Calculated properties

According to HSE06, the (10-11) surface of MnPtF6 (R-3) (ending in half a plane of Mn over F, from the bulk band edges) has an EA of 5.3 eV. At the r2SCAN+rVV10 level, the (11-20) face of rhombohedral ordered Mg₀.₅Hg₀.₅Se (R3m, no. 160) (MgHgSe₂ termination above MgHgSe₂) shows a γ_surf of 0.5 J/m2. According to r2SCAN, the (0 0 1) face of monoclinic RhScO₃ (P2₁/c, no. 14) (a half-occupied layer of O termination above Sc, Sc, 2 O, 2 O, 4 Rh, 2 O, 2 O, Sc, Sc and 4 O, from the bulk band edges) has an E_vac − E_VBM of 4.9 eV. At the DD-RSH-CAM level, Li on Ca's site in Ca6HfO8 (Fm-3m) (remark: further charges may be stable) shows a trap level E_t − E_v (+1/0) of 1.67 eV, a donor ionization energy (+1/0) of 6.11 eV, an acceptor ionization energy (0/-1) of 2.12 eV and a trap depth E_c − E_t (0/-1) of 5.65 eV.